Calculated properties

According to HSE06, HfFe4Pd (space group F-43m) (+4.5% shear strain between [110] and [001]) has an electronic density of states near the Fermi level (within about 0.2 eV) of 0.479 states/eV per atom, a spin polarization ratio near the Fermi energy of -26.95 %, a maximum atom-resolved spin moment of 3.084 Bohr magnetons, an elastic strain energy of 7.368 meV atom⁻¹ and a shear stress of 3.707 GPa.

At the r²SCAN-L level, Sn<sub>2</sub>GeC<sub>5</sub> (space group P3m1, #156) shows an electronic density of states near the Fermi level (within about 0.2 eV) of 0.052 states/eV per atom.

At the r²SCAN+rVV10 level, LaIrNi intermetallic (space group Imma, #74) shows an electronic density of states near the Fermi level (within about 0.2 eV) of 0.647 states/eV per atom.

At the WC level, Ta<sub>5</sub>Rh intermetallic (space group P4/mmm, #123) shows an electronic density of states near the Fermi level (within about 0.2 eV) of 0.807 states/eV per atom.

According to WC, the strontium platinum germanide SrPtGe<sub>2</sub> (space group R-3m, #166) has an electronic density of states near the Fermi level (within about 0.2 eV) of 0.311 states/eV per atom and an average Fermi velocity of 7.067 10⁵ m/s.

According to WC, MgLaAgIn (space group F-43m) has an electronic density of states near the Fermi level (within about 0.2 eV) of 0.440 states/eV per atom and an average Fermi velocity of 6.325 10⁵ m/s.

At the LDA level, NaAlVO4 (space group I-4) shows an electronic density of states near the Fermi level (within about 0.2 eV) of 0.655 states/eV per atom, a spin polarization ratio near the Fermi energy of 100 % and a maximum atom-resolved spin moment of 0.886 Bohr magnetons.

At the HISS+SOC level, the vanadium nitride V<sub>3</sub>N<sub>2</sub> (space group R-3c, #167) shows an electronic density of states near the Fermi level (within about 0.2 eV) of 0.465 states/eV per atom.

At the r2SCAN level, RuPt<sub>2</sub>AuAl<sub>2</sub> intermetallic (space group P-4m2, #115) shows an electronic density of states near the Fermi level (within about 0.2 eV) of 0.577 states/eV per atom, a free-carrier plasma energy averaged over all directions of 3.416 eV, a basal-plane Drude plasma energy ħω_p of 3.896 eV, a Drude plasma frequency for light polarized along c of 2.158 eV, a product of resistivity and electron mean free path, averaged over directions of 18.43 10⁻¹⁶ Ω m² and an in-plane ρ<sub>0</sub> × λ (⊥ c) of 14.18 10⁻¹⁶ Ω m².

At the HSE06 level, Zr2Nb2CN (space group P2/m) shows an electronic density of states near the Fermi level (within about 0.2 eV) of 0.306 states/eV per atom.

According to HSE06, Ta<sub>7</sub>Cr intermetallic (space group Cmmm, #65) has an electronic density of states near the Fermi level (within about 0.2 eV) of 0.960 states/eV per atom, a Hill shear modulus of 43.15 GPa, an E<sub>Hill</sub> of 120.9 GPa, an isotropic Poisson ratio (VRH) of 0.401, a polycrystalline longitudinal elastic wave velocity v<sub>l</sub> of 4.074 km/s and a speed of sound (shear waves, polycrystal) of 1.654 km/s.

At the PBEsol level, Pd<sub>2</sub>CuAu intermetallic (space group P4/mmm, #123) shows an electronic density of states near the Fermi level (within about 0.2 eV) of 0.750 states/eV per atom and an average Fermi velocity of 4.217 10⁵ m/s.

According to r2SCAN, CuGaSn intermetallic (space group F-43m, #216) has an electronic density of states near the Fermi level (within about 0.2 eV) of 0.335 states/eV per atom, an average Fermi velocity of 11.85 10⁵ m/s, a Hill shear modulus of 25.23 GPa, an E<sub>Hill</sub> of 68.38 GPa, an elastic constant C<sub>11</sub> of 110.8 GPa and an elastic constant C<sub>12</sub> of 62.55 GPa.

According to WC, the zirconium titanium lead phosphide Zr<sub>2</sub>Ti<sub>2</sub>PbP (space group I4mm, #107) has an electronic density of states near the Fermi level (within about 0.2 eV) of 0.868 states/eV per atom.

According to r2SCAN, L12 InPt<sub>3</sub> (space group Pm-3m, #221) (+0.8% (111) biaxial strain) has an electronic density of states near the Fermi level (within about 0.2 eV) of 0.721 states/eV per atom, an average Fermi velocity of 4.180 10⁵ m/s, an elastic strain energy of 2.046 meV atom⁻¹ and an avg. in-plane stress (+ = tension) of 2.500 GPa.

According to AM05, GaAsSiO (space group P4/nmm, #129) has an electronic density of states near the Fermi level (within about 0.2 eV) of 0.295 states/eV per atom.